First-principles data

1. single Ge adatom on H-terminated Si(111) (one H per surface Si atom): transition-state theory on PBEsol (remark: the same calculation in r2SCAN+rVV10 missed its lab check on barriers; it has partly or wholly broken a bond of the surface; the prefactor is assumed, and may be tenfold off) single-path hopping rate in the most favourable direction at 25 °C 0.24 s⁻¹, single-path hopping rate in the most favourable direction at 100 °C 150 s⁻¹, single-path hopping rate in the most favourable direction at 250 °C 250000 s⁻¹, single-path hopping rate in the most favourable direction at 400 °C 1.6e+07 s⁻¹
2. single adatom of Ru on W(110) with one quarter of its top-layer sites taken by Co: transition-state theory on RPBE with PBEsol's prefactor (remark: not checked against measurements; the added element's arrangement is assumed) single-path hopping rate in the most favourable direction at 25 °C 0.0047 s⁻¹, single-path hopping rate in the most favourable direction at 100 °C 4.2 s⁻¹, single-path hopping rate in the most favourable direction at 250 °C 9900 s⁻¹, single-path hopping rate in the most favourable direction at 400 °C 730000 s⁻¹
3. single Ru adatom on Cu(111) covered by one pseudomorphic Rh layer: transition-state theory on r²SCAN+rVV10 (remark: not checked against measurements; functionals disagree on its spin; the slab's magnetism may be an artefact; the added element's arrangement is assumed; the prefactor is assumed, and may be tenfold off; only a scale, as the barrier is under 3 kT) single-path hopping rate in the most favourable direction at 25 °C 5.1e+11 s⁻¹, single-path hopping rate in the most favourable direction at 100 °C 1.1e+12 s⁻¹, single-path hopping rate in the most favourable direction at 250 °C 2.6e+12 s⁻¹, single-path hopping rate in the most favourable direction at 400 °C 4.7e+12 s⁻¹
4. single Cu atom adsorbed on a pseudomorphic Pt bilayer on Ir(111): transition-state theory on RPBE with r²SCAN+rVV10's prefactor (remark: not checked against measurements; the added element's arrangement is assumed; only a scale, as the barrier is under 3 kT) single-path hopping rate in the most favourable direction at 250 °C 1.2e+11 s⁻¹, single-path hopping rate in the most favourable direction at 400 °C 2.3e+11 s⁻¹
5. a single Cu adatom on Ru(0001) with Ga in a quarter of its top layer: transition-state theory on RPBE with PBEsol's prefactor (remark: not checked against measurements; the added element's arrangement is assumed) single-path hopping rate in the most favourable direction at 25 °C 1.2e+07 s⁻¹, single-path hopping rate in the most favourable direction at 100 °C 1.3e+08 s⁻¹, single-path hopping rate in the most favourable direction at 250 °C 2e+09 s⁻¹, single-path hopping rate in the most favourable direction at 400 °C 9.1e+09 s⁻¹
6. isolated Co adatom on Co(0001) with in-surface Zr at a concentration of 1/4 ML: transition-state theory on RPBE (remark: not checked against measurements; the added element's arrangement is assumed) single-path hopping rate in the most favourable direction at 25 °C 0.00027 s⁻¹, single-path hopping rate in the most favourable direction at 100 °C 0.56 s⁻¹, single-path hopping rate in the most favourable direction at 250 °C 3300 s⁻¹, single-path hopping rate in the most favourable direction at 400 °C 410000 s⁻¹
7. a single Ru adatom on Ta(110) with Al in a quarter of its top layer: transition-state theory on PBEsol with r²SCAN+rVV10's prefactor (remark: not checked against measurements; the added element's arrangement is assumed) single-path hopping rate in the most favourable direction at 25 °C 1.9e-07 s⁻¹, single-path hopping rate in the most favourable direction at 100 °C 0.0014 s⁻¹, single-path hopping rate in the most favourable direction at 250 °C 36 s⁻¹, single-path hopping rate in the most favourable direction at 400 °C 10000 s⁻¹
8. a single Co adatom on bare TiN(111), ending in Ti: transition-state theory on rev-vdW-DF2 (remark: the same calculation in r2SCAN+rVV10 missed its lab check on barriers; the program warned about an electronic state; functionals disagree on its spin; only a scale, as the barrier is under 3 kT) single-path hopping rate in the most favourable direction at 400 °C 1.4e+11 s⁻¹
9. a single Cu adatom on Mo(110) with Mn in a quarter of its top layer: transition-state theory on r²SCAN+rVV10 with PBEsol's prefactor (remark: not checked against measurements; the added element's arrangement is assumed) single-path hopping rate in the most favourable direction at 25 °C 1.2e+06 s⁻¹, single-path hopping rate in the most favourable direction at 100 °C 2.1e+07 s⁻¹, single-path hopping rate in the most favourable direction at 250 °C 5.7e+08 s⁻¹, single-path hopping rate in the most favourable direction at 400 °C 3.5e+09 s⁻¹
10. one tantalum atom adsorbed on the bare (001) face of β-phase Mo₂N: transition-state theory on r²SCAN+rVV10 with rev-vdW-DF2's prefactor (remark: this method missed its lab check on barriers; the adatom is metastable, as it's lower once it enters or rearranges the surface; the slab's magnetism may be an artefact) single-path hopping rate in the most favourable direction at 25 °C 2.9e-05 s⁻¹, single-path hopping rate in the most favourable direction at 100 °C 0.073 s⁻¹, single-path hopping rate in the most favourable direction at 250 °C 550 s⁻¹, single-path hopping rate in the most favourable direction at 400 °C 77000 s⁻¹